Computed values

| Compound | Symmetry | Method | Volume [Å³/atom] |
|---|---|---|---|
| Hg4Sr3ZnO8 (mercury strontium zinc oxide) | R-3m, rhombohedral | MACE-MPA-0+D3(BJ) (machine-learned potential) | 18.7 |